First-principles data

Within DD-r2SCAN, an As_O center in m-HfO2 (on the O site with 3 Hf neighbours at a mean 2.08 Å, net spin 0 μB at charge +7 and 1 μB at charge +6) (remark: it has rearranged away from the named sites; one charge is never the lowest (negative U); an unsure charge correction; the carrier changes its orbital on the way; one vibration describes it poorly; from an extrapolated curve; such barriers missed their lab check, and real ones can be far lower) is found to have a classical e⁻ capture barrier (CCD curve crossing, q_initial = +7) of 0.42 eV.
Within B3LYP-D4/C-PCM, the second transition state in the aqueous cleavage of the Si-C bond of Si(OH)3-CH2Cl (a cluster model of a low-k film, as made or after a plasma) by water (3 further explicit waters, in pure water, associative path; at this point: Si-C breaks and 2 H transfers) is found to have a silicon–carbon separation along the bond to the leaving group of 2.829 Å and an absolute value of the imaginary frequency of 314 cm-1.
gaseous GeH(SiH3) (name: hydrido(silyl)germanium) was studied in ωB97M-V//ωB97X-D3(BJ) (remark: not checked against measurements), where its IE_ad (rearranged cation structure) equals 7.92 eV, its EA (vertical) equals 1.40 eV, its adiabatic electron affinity E_ea equals 1.53 eV and its anion vertical detachment energy equals 1.60 eV.
Within r2SCAN+rVV10 + transition-state theory with a kT/h prefactor, V_O defect in the interface region of a-HfO2 on a-Al2O3 (0.1 Å into the amorphous Al2O3 from interface 1, total charge 0, reaction: the O vacancy + H2 → 2 H on its cations) (remark: one path at one site in one model; more than one step, with one saddle converged; a lower spin state wasn't relaxed; not checked against measurements) is found to have an order of magnitude, log10(k/s⁻¹), of the forward rate with zero-point vibrational energy correction at 125 °C of 1.2, an order of magnitude, log10(k/s⁻¹), of the forward rate with zero-point vibrational energy correction at 400 °C of 6.2, a log10 k_−1 (k_−1 in s⁻¹, reverse step, ZPE-corrected) at 125 °C of -13.3 and a log10 k_−1 (k_−1 in s⁻¹, reverse step, ZPE-corrected) at 400 °C of -2.4.
an unsupported 4-cation-layer ZrO2 (001) slab cleaved from the monoclinic P21/c phase (with 2 H2O taken up on each face per 27 Å² cell) was studied in one-shot HSE06 on r2SCAN+rVV10 orbitals and geometries (remark: the same calculation in r2SCAN+rVV10 missed its lab check), where its surface formation energy (mean of both faces, relative to the crystal and free H2O at 0 K) equals 0.03 J m-2 and its mean H2O uptake energy per molecule, relative to the adsorbate-free film (negative if downhill) equals -1.193 eV.
the gas-phase reaction Hf(NHtBu)4 → Hf(NHtBu)3 + NHtBu was studied in a collision-limit estimate on PBE0-D3(BJ) (remark: not checked against measurements), where its log10 of an upper bound on the high-pressure rate constant in s⁻¹ at 200 °C equals -23.6, its log10 of an upper bound on the high-pressure rate constant in s⁻¹ at 300 °C equals -15.8 and its log10 of an upper bound on the high-pressure rate constant in s⁻¹ at 400 °C equals -10.4.
Pca2₁ HfO2 with 6.25% Al on cation sites, compensated by vacancies on 1.56% of O sites ((111) film at +2% biaxial strain, one quasi-random Hf30Al2O63 cell, uniform polarization reversal with the polar and spacer layers swapping roles) was studied in r2SCAN+rVV10 (remark: not checked against measurements), where its energy difference between the reversed and initial states at fixed dopant positions equals 29.9 meV per formula unit, its spontaneous polarisation along c, taken as half the switched charge equals 37.0 μC cm⁻² and its P_s (⊥ film plane) equals 21.1 μC cm⁻².
Within r2SCAN + spin-orbit coupling + Boltzmann transport with a constant mean free path, cubic Laves phase SrAl2 (r2SCAN structure) (remark: the same calculation in r2SCAN missed its lab check) is found to have a low-field Hall coefficient R_0 at T = 295 K of 4.03 ×10⁻¹⁰ m³/C.
Within rev-vdW-DF2, F* on Mo(110) with 7.1 pre-adsorbed C* per nm² (1.12 nm² cell) (remark: this method missed its lab check on clean surfaces; the surface itself rearranges; the layer has a lower arrangement that the search missed; the search may have missed a lower arrangement of the layer; may include a further rebuilding of the surface) is found to have a binding energy to the surface (negative if bound) of -5.62 eV and a ΔE_ads relative to the clean surface (positive = weaker adsorption) of -0.43 eV.
O vacancy with added H near the amorphous HfO2/amorphous InGaZnO4 interface (2.4 Å into the amorphous InGaZnO4 from interface 1) was studied in HSE06 (remark: one site in one model; includes a wider rearrangement of the stack; a lower structure may be missing; the passivant doesn't stay bonded at the defect; its depth differs with its charge; not checked against measurements), where its E_b (positive if bound) vs. interstitial H 5.8 Å into amorphous InGaZnO4, E_F at the valence band maximum of amorphous InGaZnO4 equals 0.08 eV, its H dissociation energy to interstitial H 5.8 Å into a-InGaZnO4, E_F at mid-gap of a-InGaZnO4 equals 0.08 eV and its binding energy (positive if bound) relative to interstitial H 5.8 Å into the amorphous InGaZnO4, Fermi level at the CBM of amorphous InGaZnO4 equals 0.08 eV.
The reaction Mo(cht)(CO)3 → C10H7MoO3* + H* (by C-H scission; Mo(cht)(CO)3 = tricarbonyl(cycloheptatriene)molybdenum) on bare C54 TiSi2(001) surface (1.57 nm² cell, gas at 10 Pa) was studied in transition-state theory on rev-vdW-DF2//r2SCAN+rVV10 (remark: this method missed its lab check on sticking probabilities; a lower path may exist; a lower, reacted state exists; other bonds change too; the slab has a lower form), where its log10 of the back-reaction rate constant in s⁻¹ at 250 °C equals 10.2 and its log10 of the reaction probability per surface collision at 250 °C equals 0.0.
Within CCSD(T)//PBE0-D3(BJ), the gas-phase reaction As(OiPr)3 + NH3 → As(NH2)(OiPr)2 + iPrOH (remark: not checked against measurements; the barrier from the reactants' complex may be much higher) is found to have a H_TS − ΣH(separated reactants) at 298 K, one step of 107.6 kJ/mol.
SiBrCl2 bound to the silicon-terminated (10-11) face of hexagonal-phase MoSi2 was studied in rev-vdW-DF2, where its nearest-neighbor distance from adsorbate Si to surface Si equals 2.40 Å, its d(Cl–Si) in the adsorbate equals 2.08 Å and its d(Si–Br) in the adsorbate equals 2.25 Å.
the decomposition of surface-bound Ir(CH2CHCHCH2) to surface-bound Ir(CH2CHCCH2) and hydrogen adatom on Ir(211) was studied in r2SCAN+rVV10//rev-vdW-DF2 (remark: the same calculation in rev-vdW-DF2 missed its lab check), where its forward activation barrier from the adsorbed reactant equals 0.71 eV.
one Ta atom on free-standing monolayer 1T-SnS2 with two S vacancies, one in each face and as close as they can be was studied in RPBE on r2SCAN+rVV10 geometries (remark: the same calculation in r2SCAN+rVV10 missed its lab check), where its saddle-point energy for permeation relative to the free atom equals -6.21 eV and its energy relative to an adatom on the pristine sheet at the transition state for passing through equals 0.37 eV.
Within harmonic transition-state theory on r2SCAN+rVV10//rev-vdW-DF2, the reaction Cu(acac)2* → Cu(acac)* + acac* on Al-terminated θ-CuAl2(001) (acac: acetylacetonate) (remark: the same calculation in rev-vdW-DF2 missed its lab check on barriers; the surface itself rearranges; the saddle has no imaginary mode on a rigid slab; it probably has a faster way to split) is found to have a log10 k_b (s⁻¹ per site, unit coverages) at 300 °C of -2.1.
Within r2SCAN-D4/SMD//B3LYP-D4, the aq. reaction producing SiF(OH)(CH3)2 + SiH3(OH) from Si(OH)(CH3)2(OSiH3) + HF (undissociated molecules at 1 mol/L in pure water, no explicit solvent) (remark: checked against only a few measurements; the continuum hydrates HF too weakly) is found to have a Gibbs free energy change for the reaction at 25 °C of -38.2 kJ/mol.
Within rev-vdW-DF2, atomic F adsorbed on Al-terminated Al3Ta(110) is found to have a zero-point energy change on adsorption (ΔZPE) of 0.04 eV, a net Bader charge of the adsorbate of -0.98 e, a work function shift on adsorption at 1 adsorbate per 1.4 nm² of 0.13 eV and a largest harmonic frequency of the adsorbed species of 358 cm-1.
A Ga atom (bonded to 6 O; to 5 O without the defect; 3.82 Å from the defect) at an O vacancy holding one H (charge -1; as H on metal; the missing O was bonded to 2 Ga and 1 Zn; nearest metals Ga at 1.4 Å, Zn at 1.5 Å, Ga at 2.1 Å, Zn at 3.1 Å and Ga at 3.3 Å) in amorphous gallium-zinc oxide (2:1 Ga:Zn) was studied in HSE06 on r2SCAN geometries (remark: such values missed their lab check; a learned potential made the glass; metals trap two of the electrons, and in HSE06 such forms are almost never as stable as charge +1), where its ⁷¹Ga QCC (C_Q) equals 13.1 MHz.
Within r2SCAN+rVV10 with PBEsol's Born charges and ε∞, rocksalt MgO with 8 Mg replaced by Be in a supercell of 16 formula units (lowest arrangement found, stress-free, space group P1, pseudocubic axes a ≤ b ≤ c, single domain at 0 K and fixed strain) (remark: not checked against measurements; the rock-salt cell is probably only metastable; the rock-salt cell is far from its ideal form; r2SCAN+rVV10 misses the rise in permittivity seen in real (Be,Mg)O films) is found to have a relative permittivity ε_r in the a direction from the D–E chord between ±1 MV/cm of 11.6, an induced dipole moment per unit volume along a at 1 MV/cm (stiffer bias polarity) of 0.90 μC cm⁻², a capacitive energy density at an a-axis electric field of 1 MV/cm with the stiffer polarity of 0.44 J/cm³, a field-induced polarization along a at 1 MV/cm (softer sense) of 0.98 μC cm⁻² and an ESD at 1 MV/cm along a (softer bias polarity) of 0.51 J/cm³.
A Si atom (bonded to 1 H at 1.48 Å and 4 O at 1.69 to 1.79 Å; bonded to the added H; 4.3 Å into the amorphous SiO2 from the interface) at interstitial H (charge -1; 5.2 Å into the amorphous SiO2 from the interface) in a stack of monoclinic HfO2(001) on amorphous SiO2 was studied in HSE06 ΔSCF (remark: atoms' shifts narrowly missed their lab check; one small model of the interface; the frozen core made Si's shifts 12% too large in test molecules), where its E_B(Si 2p, with defect) − E_B(Si 2p, same atom without defect) equals -2.02 eV.
Within ωB97M-V//ωB97X-D3(BJ), the reaction WCl6(g) + e⁻ → WCl5(g) + Cl⁻(g) (remark: not checked against measurements) is found to have a 0 K thermochemical limit for the reaction of -1.73 eV.
Within optB88-vdW//rev-vdW-DF2, the decomposition of surface-bound PF2O to surface-bound PF2 and oxygen adatom on Co(0001) (remark: not checked against measurements) is found to have a reaction energy with each species adsorbed separately of 0.15 eV.
interstitial H in amorphous In-Ga-Zn oxide (In:Ga:Zn = 1:3:2) (charge -1, with H bonded to In at 1.73 Å, Zn at 1.91 Å, and 2.31 Å from the nearest O) was studied in r2SCAN (remark: a learned potential made the glass; this method's wavenumbers just missed their lab check), where its maximum harmonic vibrational wavenumber of H equals 1815 cm-1 and its QTAIM charge of H equals -0.39 e.